Q: What does DFT-LDA give for Sn7Ge in P-43m?
A: The calculated VBM–CBM gap is 0.00 eV.